Crystal  Space group  Theory  Result
La3Pt2In3  P-62m  DFT-r2SCAN  mean Bader basin volume (La) 22.3 Å³; mean Bader basin volume (Pt) 28.1 Å³; mean Bader basin volume (In) 29.5 Å³
HfTaIr6  P4/mmm  DFT-r2SCAN  mean Bader basin volume (Hf) 10.8 Å³; mean Bader basin volume (Ta) 11.1 Å³; mean Bader basin volume (Ir) 16.4 Å³
LaPdGa  P-62m  DFT-r2SCAN  mean Bader basin volume (La) 21.9 Å³; mean Bader basin volume (Pd) 23.4 Å³; mean Bader basin volume (Ga) 19.7 Å³
Zn3GeTe2F6  C2  DFT-r2SCAN  mean Bader basin volume (Zn) 14.5 Å³; mean Bader basin volume (Ge) 5.5 Å³; mean Bader basin volume (Te) 37.1 Å³; mean Bader basin volume (F) 13.5 Å³
Ti5Si2Bi2  Cmce  DFT-r2SCAN  mean Bader basin volume (Ti) 11.7 Å³; mean Bader basin volume (Si) 21.4 Å³; mean Bader basin volume (Bi) 31.6 Å³
Ti3Ga2O  P4_132  DFT-r2SCAN  mean Bader basin volume (Ti) 11.1 Å³; mean Bader basin volume (Ga) 18.0 Å³; mean Bader basin volume (O) 10.1 Å³
Y5Cu3  P4/mmm  DFT-r2SCAN  mean Bader basin volume (Y) 21.8 Å³; mean Bader basin volume (Cu) 28.2 Å³
C26H20B2Cl2N4O4  P-1  r²SCAN+rVV10  mean Bader basin volume (C) 10.4 Å³; mean Bader basin volume (H) 5.4 Å³; mean Bader basin volume (B) 2.0 Å³; mean Bader basin volume (O) 18.9 Å³; mean Bader basin volume (N) 14.6 Å³; mean Bader basin volume (Cl) 30.4 Å³
Sc2Rh5Sb  Pbam  DFT-r2SCAN  mean Bader basin volume (Sc) 9.5 Å³; mean Bader basin volume (Rh) 17.6 Å³; mean Bader basin volume (Sb) 17.4 Å³
BaCrCl4  C2/m  r²SCAN+U+rVV10  mean Bader basin volume (Ba) 26.3 Å³; mean Bader basin volume (Cr) 15.2 Å³; mean Bader basin volume (Cl) 31.5 Å³
BaInCrF6  P3m1  r²SCAN+U  mean Bader basin volume (Ba) 23.3 Å³; mean Bader basin volume (In) 23.1 Å³; mean Bader basin volume (Cr) 7.5 Å³; mean Bader basin volume (F) 13.3 Å³
C14H14Cl2Sn  C2/c  r²SCAN+rVV10  mean Bader basin volume (Sn) 17.9 Å³; mean Bader basin volume (C) 11.1 Å³; mean Bader basin volume (H) 6.8 Å³; mean Bader basin volume (Cl) 31.8 Å³